c-BN, pair made of sulfur replacing nitrogen and oxygen replacing nitrogen, charge +1, spin 1/2, about Cs symmetry, nucleus: N with 4 B at 1.55 to 1.57 Å, 3.68 Å from the atom with the most spin, mean of 2 alike by HSE06 hybrid DFT (remark: this charge is never the stable one) → principal ¹⁴N hyperfine value (smallest in size) 9.00 MHz, principal ¹⁴N hyperfine value (middle in size) 9.01 MHz, principal ¹⁴N hyperfine value (largest in size) 10.2 MHz, core-polarization part of the isotropic ¹⁴N hyperfine coupling -0.14 MHz
wurtzite GaN (P63mc), Li on Ga's site next to O on N's site, charge +1, spin 1, about C1 symmetry, nucleus: N with 3 Ga at 1.90 to 1.92 Å and 1 Li at 1.94 Å, 3.35 Å from the atom with the most spin by HSE06 hybrid DFT → principal ¹⁴N hyperfine value (smallest in size) 1.40 MHz, principal ¹⁴N hyperfine value (middle in size) 2.07 MHz, principal ¹⁴N hyperfine value (largest in size) 7.80 MHz, core-polarization part of the isotropic ¹⁴N hyperfine coupling -2.27 MHz
wurtzite AlN (P63mc, hexagonal), molybdenum replacing aluminum, charge +2, spin 1/2, about Cs symmetry, nucleus: N with 1 Mo at 1.95 Å and 3 Al at 1.96 Å, 1.95 Å from the atom with the most spin by HSE06 hybrid DFT → principal ¹⁴N hyperfine value (smallest in size) 4.51 MHz, principal ¹⁴N hyperfine value (middle in size) -4.89 MHz, principal ¹⁴N hyperfine value (largest in size) -5.64 MHz, core-polarization part of the isotropic ¹⁴N hyperfine coupling -1.79 MHz
beta-Si3N4, pair made of silicon on the nitrogen site and hafnium replacing silicon, charge -2, spin 1/2, on the N site with 3 Si at a mean 1.74 Å, about C1 symmetry, nucleus: N with 3 Si at 1.74 to 1.75 Å, 2.79 Å from the atom with the most spin by HSE06 hybrid DFT → principal ¹⁴N hyperfine value (smallest in size) 8.95 MHz, principal ¹⁴N hyperfine value (middle in size) 9.05 MHz, principal ¹⁴N hyperfine value (largest in size) 15.3 MHz, core-polarization part of the isotropic ¹⁴N hyperfine coupling -1.89 MHz